PtCoSe$_{4}$ (#12)
functional: r²SCAN+rVV10
formation energy per atom: -0.39 eV/atom

MnCs$_{2}$F$_{2}$I$_{4}$ (#139)
functional: DFT-PBEsol
total magnetic moment per atom: 0.35 Bohr magnetons per atom

RuSr$_{2}$BaSb$_{2}$O$_{6}$ (#156)
functional: PET-MAD-S 1.6 (machine-learned potential)
volume per atom: 16.1 Å3/atom

zinc telluride (#181), -1.2% biaxial strain parallel to (11$\bar{2}$0)
functional: DFT-r2SCAN
hole conductivity effective mass (directional harmonic mean): 0.193 m₀
elastic strain energy: 2.759 meV per atom
average of the two in-plane principal stresses (tension taken as positive): -1.382 GPa
experiment: unstrained ZnTe (zincblende, F-43m): hole mass = 0.65 m_e

Cu$_{3}$Ni$_{2}$Co$_{2}$ (#44), at 16 GPa
functional: EAM (force field)
volume per atom: 10.4 Å3/atom

cadmium monosulfide (#166)
functional: HSE06+D3
calculated smallest direct gap: 2.039 eV
Hill-averaged shear modulus G$_{H}$: 8.85 GPa
Young's modulus (Voigt–Reuss–Hill average): 24.16 GPa
C$_{11}$: 97.03 GPa
C$_{12}$: 55.94 GPa
C$_{13}$: 6.27 GPa
experiment: CdS (P63mc): shear modulus = 15 GPa; CdS (hexagonal, P63mc): Young's modulus = 42 GPa (293 K, polycrystal average from single-crystal data); CdS (wurtzite, P63mc): band gap = 2.5 eV

AlRu$_{2}$Lu$_{3}$ (#123), -3.6% biaxial strain parallel to (001)
functional: DFT-r2SCAN
strain perpendicular to the (001) plane: 4.292 %

Al$_{6}$Ba$_{4}$O$_{12}$Te (#217)
functional: AM05
calculated energy band gap: 2.87 eV

Au$_{9}$NiAg$_{2}$ (#12)
functional: MACE-MPA-0 (machine-learned potential)
B$_{0}$: 126 GPa

AlGa$_{2}$PAs$_{2}$ (#44), -3% biaxial strain parallel to (010)
functional: DFT-PBEsol
maximum distance from P to its first-shell neighbors: 2.370 Å
strain perpendicular to the (010) plane: 2.003 %

Ir$_{3}$Ca$_{5}$S$_{12}$ (#189), +1.6% uniaxial deformation along [1$\bar{1}$00]
functional: DFT-r2SCAN
DOS within ~0.4 eV of E$_{F}$: 0.652 states/eV per atom
elastic strain energy: 0.400 meV per atom
uniaxial tensile stress (negative in compression): 0.431 GPa

diindium sulfide (#12)
functional: MACE-MPA-0 (machine-learned potential)
remark: doubtful: it relaxed to a cell whose proportions differ from the given one's by over 8%
formation energy per atom: -0.27 eV/atom

rubidium dichloroiodate (#194)
functional: PBEsol+SOC
calculated energy band gap: 1.98 eV

B2 YAl
functional: DFT-PBEsol
DOS within ~0.2 eV of E$_{F}$: 0.354 states/eV per atom
Fermi-surface average of v$_{F}$: 5.438 10⁵ m/s
Hill-averaged shear modulus G$_{H}$: 37.58 GPa
Young's modulus (Voigt–Reuss–Hill average): 95.10 GPa
C$_{11}$: 86.28 GPa
C$_{12}$: 58.18 GPa

Ta$_{7}$Zr (#123)
functional: EAM (force field)
volume per atom: 18.5 Å3/atom

Ga$_{2}$ZnMgSc$_{4}$ (#123)
functional: DFT-r2SCAN
DOS within ~0.2 eV of E$_{F}$: 0.653 states/eV per atom

barium hexafluoroplumbate(IV) (#148)
functional: DFT-PBEsol
remark: without LO-TO splitting
top zone-centre optical mode: 502 cm⁻¹

Zr6P3Se4S2 (C2/m)
functional: BEEF-vdW
DOS within ~0.4 eV of E$_{F}$: 0.329 states/eV per atom

Hf3VRh4 (I4/mmm), on the lattice of Nb3VRh4
functional: DFT-r2SCAN
remark: doubtful
max. atomic spin moment m$_{s}$: 1.977 μB

AgPdSc$_{2}$ (#225)
functional: DFT-PBEsol
B$_{0}$: 108 GPa

HfBi$_{12}$O$_{20}$ (#197), +2.4% biaxial strain parallel to (001)
functional: DFT-HSE06
calculated energy band gap: 3.41 eV

AlMg$_{3}$Ba$_{4}$ (#123)
functional: DFT-PBEsol
C$_{33}$: 27.11 GPa
C$_{44}$: 21.28 GPa
polycrystalline Poisson's ratio ν (Hill average): 0.237
longitudinal wave velocity of the polycrystalline aggregate: 3.199 km s⁻¹
transverse elastic wave velocity in the polycrystal: 1.879 km s⁻¹
Debye temperature derived from elastic moduli: 185.3 K

SnCu$_{2}$S$_{2}$Te (#44)
functional: DFT-r2SCAN
density: 5.363 g/cm3
average distance from each atom to its closest neighbor: 2.378 Å
a-axis length: 4.034 Å
unit-cell edge length b: 11.89 Å
unit cell dimension c: 5.648 Å
average distance from the Sn site to its 2 nearest neighbors: 2.441 Å

SnRuLa (#129)
functional: MS0
DOS within ~0.2 eV of E$_{F}$: 0.919 states/eV per atom